compound & space group & functional & lowest zone-centre optic mode frequency (negative when imaginary) [1/cm] \\
\hline
ZrAu$_4$ & I4/m & r2SCAN meta-GGA & 73.40 \\